Computed values

When the (-111) surface of SrCaCu(PO4)2 (space group P-1) is calculated with r²SCAN+U, the surface energy is 0.63 J/m².
We ran r²SCAN on the cubic zirconium oxysulfide(221) surface and found that its surface energy is 0.95 J/m².
We ran r²SCAN on the LiScSi2O6 pyroxene(110) surface (space group No. 15) and found that its surface energy is 0.93 J/m².
We ran r²SCAN on the LuBiO3(10-10) surface (space group No. 161) and found that its surface energy is 1.00 J/m².
We ran r²SCAN on the (12-32) surface of Tm2Zn17 (space group R-3m) and found that its surface energy is 1.28 J/m².
We ran r²SCAN+rVV10 on the Tl2CeSe3(101) surface (space group No. 11) (remark: perhaps lowered by a distortion) and found that its surface energy is 0.36 J/m².
When the La2Zn3Al6(20-21) surface (space group No. 189) is calculated with r²SCAN, the surface energy is 1.27 J/m².
We ran r²SCAN on the Ag6Zn7(11-26) surface (space group No. 166) and found that its surface energy is 1.05 J/m².